At the ωB97M-V//ωB97X-D3(BJ) level, the gas-phase oxidative addition Fe(CO)4 + H2 → FeH2(CO)4 (remark: this method missed its lab check on activation energies) shows a transition-state enthalpy at 298 K (relative to the separated reactants, singlet path, step 2 of 2) of -57.6 kJ/mol.
At the PW6B95-D3(BJ)//ωB97X-D3(BJ) level, the gas-phase ligand exchange Ti(N(CH3)2)4 + BH3 → TiH(N(CH3)2)3 + BH2N(CH3)2 (remark: not checked against measurements) shows a transition-state enthalpy at 298 K (relative to the separated reactants, singlet path, step 2 of 2) of -90.7 kJ/mol.
At the PW6B95-D3(BJ)//ωB97X-D3(BJ) level, the gas-phase reaction between MoOF4 and BH3 yielding the addition product MoH(BH2O)F4 (remark: not checked against measurements) shows a transition-state enthalpy at 298 K (relative to the separated reactants, singlet path, step 1 of 2) of 3.7 kJ/mol.
At the r2SCAN-D4//ωB97X-D3(BJ) level, the reaction WO2Cl2(g) + Si2H6(g) → WO2(SiH3)Cl(g) + SiH3Cl(g) (remark: not checked against measurements; DFT didn't confirm the whole path; part of the path wasn't followed, so the barrier may be higher) shows a transition-state enthalpy at 298 K (relative to the separated reactants, singlet path) of 143.0 kJ/mol.
According to PBE0-D3(BJ)//ωB97X-D3(BJ), the gas-phase oxygen atom transfer (OAT) reaction of MoOF4 with CO forming MoF4 and CO2 (remark: the same calculation in ωB97M-V missed its lab check on activation energies; spin-contaminated; part of the path wasn't followed, so the barrier may be higher) has a transition-state enthalpy at 298 K (relative to the separated reactants, singlet path) of 165.2 kJ/mol.
At the PBE0-D3(BJ)//ωB97X-D3(BJ) level, the gas-phase ligand exchange Rh(CH2CHCH2)3 + AlCl3 → Rh(CH2CHCH2)2Cl + Al(CH2CHCH2)Cl2 (remark: not checked against measurements) shows a transition-state enthalpy at 298 K (relative to the separated reactants, singlet path, step 1 of 2) of -56.5 kJ/mol.
According to CCSD(T)//ωB97X-D3(BJ), the gas-phase ligand exchange TiF4 + BCl3 → TiClF3 + BCl2F (remark: not checked against measurements; part of the path wasn't followed, so the barrier may be higher; its basis overbinds saddles with such heavy atoms, so the barrier is probably too low) has a transition-state enthalpy at 298 K (relative to the separated reactants, singlet path) of 12.6 kJ/mol.
According to ωB97M-V//ωB97X-D3(BJ), the gas-phase reaction Ru(cyclo[CHCHCHCHN])(EtCp) + Si(NH2)4 → Ru(EtCp)(NH2) + Si(NH2)3(cyclo[NCHCHCHCH]) (second reactant: a molecular model of an amino group; surface modeled: silicon nitride) (remark: not checked against measurements) has a transition-state enthalpy at 298 K (relative to the separated reactants, singlet path, step 1 of 2) of 81.7 kJ/mol.
At the ωB97M-V//ωB97X-D3(BJ) level, the gas-phase ligand exchange WO2Cl2 + AlH3 → WH(O)2Cl + AlH2Cl (remark: not checked against measurements) shows a transition-state enthalpy at 298 K (relative to the separated reactants, singlet path, step 2 of 2) of -81.1 kJ/mol.
According to r2SCAN-D4//ωB97X-D3(BJ) (ωB97X-V for some structures), the gas-phase oxygen transfer Ru(PhEt) + N2O → RuO(PhEt) + N2 (PhEt: ethylbenzene) (remark: the same calculation in ωB97M-V missed its lab check on activation energies; a lower saddle may exist) has a transition-state enthalpy at 298 K (relative to the separated reactants, triplet path, step 2 of 2) of -103.0 kJ/mol.
According to PBE0-D3(BJ)//ωB97X-D3(BJ), the gas-phase ligand exchange Rh(hfac)(CO)2 + Al(CH3)3 → Rh(CH3)(CO)2 + Al(hfac)(CH3)2 (hfac: hexafluoroacetylacetonate) (remark: not checked against measurements; one step's saddle wasn't found in DFT) has a transition-state enthalpy at 298 K (relative to the separated reactants, singlet path, step 1 of 2) of -12.1 kJ/mol.
According to PW6B95-D3(BJ)//ωB97X-D3(BJ), the reaction SiH3N(CH3)2(g) + SiHCl3(g) → SiH3SiCl3(g) + HN(CH3)2(g) (remark: not checked against measurements; DFT didn't confirm the whole path) has a transition-state enthalpy at 298 K (relative to the separated reactants, singlet path, step 1 of 2) of 110.4 kJ/mol.
According to r2SCAN-D4//ωB97X-D3(BJ), the gas-phase silylation Ru(EtCp)2 + SiH4 → Ru(EtCp)(SiH3) + EtCpH (EtCpH: 1-ethylcyclopentadiene) (remark: not checked against measurements) has a transition-state enthalpy at 298 K (relative to the separated reactants, singlet path, step 2 of 2) of 131.6 kJ/mol.
At the PBE0-D3(BJ)//ωB97X-D3(BJ) level, the gas-phase ligand exchange Ru(CH3)Cp(CO)2 + AlH3 → RuH(CH3)(CO)2 + AlH2Cp (remark: not checked against measurements) shows a transition-state enthalpy at 298 K (relative to the separated reactants, singlet path, step 2 of 2) of -19.3 kJ/mol.
According to PBE0-D3(BJ)//ωB97X-D3(BJ), the gas-phase oxidative-addition reaction [Ir(acac)(CO)] + CH4 → [IrH(acac)(CH3)(CO)] (acac: acetylacetonate) (remark: the same calculation in ωB97M-V missed its lab check on activation energies) has a transition-state enthalpy at 298 K (relative to the separated reactants, singlet path, step 2 of 2) of -91.7 kJ/mol.
At the r2SCAN-D4//ωB97X-D3(BJ) level, the gas-phase reaction Ni(acac)2 + AlH3 → NiH(acac) + AlH2(acac) (acac: acetylacetonate) (remark: not checked against measurements; a ground state's spin is unsure) shows a transition-state enthalpy at 298 K (relative to the separated reactants, triplet path, step 2 of 2) of -161.6 kJ/mol.